Computed values

[DFT (r2SCAN)] MgFeGaO4 (space group P4122): ΔHf = -2.21 eV/atom
[Boltzmann equation in r2SCAN] LuPaO₄ (space group P4/mmm): relative coherence contribution to the lattice thermal conductivity at room temperature (BTE, r2SCAN) = 5.00 %, anisotropy factor κ_lat(max)/κ_lat(min) at room temperature from the BTE with the r2SCAN meta-GGA = 1.17, κ_lat along the lowest-conductivity axis (T = 300 K, r²SCAN) = 9.30 W m⁻¹ K⁻¹, mean phonon Γ/ω at room temperature (r2SCAN BTE) = 2.80 %, directionally averaged lattice thermal conductivity κL at room temperature from the r2SCAN phonon BTE = 10.38 W m⁻¹ K⁻¹
[r2SCAN+rVV10] AuSn₃Se₂ (space group P-3m1): modulus of elasticity in shear = 22 GPa, elastic modulus (E) = 60 GPa
[r2SCAN+rVV10] Bi₃SbSe₆(301) slab (space group P2₁/m): specific surface energy = 0.33 J m⁻²
[DFT (r2SCAN)] NaNbS₂ (space group P6₃/mmc): high-frequency dielectric constant ε∞ (r2SCAN) = 10.60
[hybrid DFT (HSE06)] sodium orthotitanate (Na₄TiO₄) (space group P-1): calculated Eg (direct) = 4.98 eV, ρ_calc = 2.68 g/cm^3, energy relative to competing phases = -63 meV/atom
[hybrid DFT (HSE06)] LiCa₃OsO₆ (space group R-3c): birefringence Δn (λ = 193 nm, HSE06 bands) = 0.019, HSE06 refractive index at 193 nm = 1.93
[hybrid DFT (HSE06)] lanthanum zirconate pyrochlore: calculated electronic band gap = 5.60 eV
[DFT (r2SCAN)] HfZnAl₂ (space group Cmcm): magnetization M = 0.00 Bohr magnetons per atom
[r2SCAN+rVV10] ordered SnTe₀.₅S₀.₅(001) slab (space group P2₁/m): ionization potential (IP) = 4.16 eV
[DFT (r2SCAN)] Re₃Co (space group P6₃/mmc): average volume per atom = 13.5 Å3/atom
[DFT (r2SCAN)] Cu₂MnSe₄ (space group P-3m1): magnetization M = 0.53 Bohr magnetons per atom
[DFT (r2SCAN)] ScIrGe (space group P-62m): bulk modulus B = 177 GPa
[r2SCAN+rVV10, for the best-conducting or the mean polarisation] Ti₂Cu₃ (space group P4/nmm) (remark: above a zero of ε1 at 0.66 eV that is too damped to count): energy of the first plasmon for the polarisation of highest conductivity or averaged over polarisations = 14.42 eV
[DFT (r2SCAN)] Sr₄Pd₅Zn₃(10-14) slab (space group P-6m2): specific surface energy = 0.76 J m⁻²
[phonons at Γ and the response to a field (r2SCAN+rVV10)] ordered Hg₀.₅Cd₀.₅Te (space group P-4m2): low-frequency dielectric constant used as input to AMSET = 16.8, effective polar-optical-phonon (POP) energy = 11 meV